DFT results

According to HSE, trigonal La$_{4}$Sc$_{2}$O$_{9}$ (P3m1) has an average electron effective mass of 1.33 m_0.

At the LDA level, rhombohedral Al$_{5}$P$_{2}$Sb$_{3}$ (R3m) (remark: doubtful: the gap is so narrow that the bands may be inverted) shows an average electron effective mass of 0.13 m_0.

According to r2SCAN+rVV10, tetragonal Al$_{4}$P$_{2}$AsSb (I-42m) has an average electron effective mass of 0.28 m_0.

According to MS-PBEl, monoclinic Ag$_{4}$Cd$_{2}$Si$_{2}$SeS$_{7}$ (Pm) has an average electron effective mass of 0.21 m_0.

At the r²SCAN level, orthorhombic InBiS$_{3}$ (Pnma) shows an average electron effective mass of 0.41 m_0.

At the GGA-PBEsol level, Mg2Cd3S4Se (R3m) shows an average electron effective mass of 0.16 m_0.

At the WC level, rhombohedral MgZnSe$_{2}$ (R-3m) (remark: doubtful: the gap is so narrow that the bands may be inverted) shows an average electron effective mass of 0.21 m_0.

According to rVV10, monoclinic W$_{2}$Se$_{2}$STe (Cm) has an average electron effective mass of 0.46 m_0.

According to r2SCAN+D3(BJ)-ATM, rhombohedral ZnSiO$_{3}$ (R3c) has an average electron effective mass of 0.35 m_0.

According to GGA-PBEsol, trigonal Mg$_{3}$Cd$_{3}$S$_{4}$Te$_{2}$ (P3m1) has an average electron effective mass of 0.15 m_0.

At the EV93 level, hexagonal LiSrAs (P6$_{3}$/mmc) shows an average electron effective mass of 0.44 m_0.

At the GGA-PBEsol level, Ga2STe2 (I41md) shows an average electron effective mass of 0.39 m_0.

According to GGA-PBEsol, Ca2WO5 (C2) (remark: doubtful: two programs disagree under PBEsol) has an average electron effective mass of 2.45 m_0.

At the GLLB-SC level, ScBiS3 (R3c) shows an average electron effective mass of 0.76 m_0.

According to GGA-PBEsol, monoclinic Mg$_{2}$V$_{2}$O$_{7}$ (C2/m) (remark: doubtful) has an average electron effective mass of 2.25 m_0.

At the HSE level, rhombohedral LaInS$_{2}$ (R-3m) shows an average electron effective mass of 1.15 m_0.

At the r2SCAN+D3(BJ) level, Ba3As2Bi (P-62m) shows an average electron effective mass of 0.31 m_0.

According to r²SCAN, tetragonal LiZn$_{2}$AlSe$_{4}$ (I-4) has an average electron effective mass of 0.19 m_0.

According to PBEsol+D3, CsLiS (P-6m2) has an average electron effective mass of 0.39 m_0.

According to r²SCAN, orthorhombic Be$_{2}$AsN$_{3}$ (Cmc2$_{1}$) has an average electron effective mass of 0.55 m_0.

According to r²SCAN, monoclinic Ca$_{2}$BiNbO$_{6}$ (C2/m) has an average electron effective mass of 0.50 m_0.

According to LDA, monoclinic SrMg$_{4}$S$_{3}$O$_{2}$ (Cm) has an average electron effective mass of 0.27 m_0.

According to r2SCAN-L, tetragonal Ga$_{2}$AlP$_{2}$As (I-4m2) has an average electron effective mass of 0.16 m_0.

At the GGA-PBEsol level, trigonal Sr$_{4}$B$_{2}$O$_{6}$BrCl (P3m1) shows an average electron effective mass of 0.47 m_0.

According to r²SCAN, rhombohedral In$_{2}$GaAl$_{2}$Sb$_{5}$ (R3m) (remark: doubtful: the gap is so narrow that the bands may be inverted) has an average electron effective mass of 0.04 m_0.

According to r²SCAN, tetragonal CaInAlSe$_{4}$ (I-4) has an average electron effective mass of 0.33 m_0.

At the AM05 level, cubic Ba$_{3}$SiO$_{5}$ (P-43m) shows an average electron effective mass of 0.41 m_0.

At the HSE level, rhombohedral Be$_{2}$Zn$_{3}$S$_{2}$Te$_{3}$ (R3m) shows an average electron effective mass of 0.24 m_0.

At the HSE level, HgZn3S2Te2 (P3m1) (remark: doubtful: the gap is so narrow that the bands may be inverted) shows an average electron effective mass of 0.10 m_0.

At the SCAN level, Cd2Zn2STe3 (P3m1) shows an average electron effective mass of 0.11 m_0.

At the mBEEF level, tetragonal NaKS (P4/nmm) shows an average electron effective mass of 0.35 m_0.

At the GGA-PBEsol level, orthorhombic CsNaMg$_{2}$AsP (Imm2) shows an average electron effective mass of 0.16 m_0.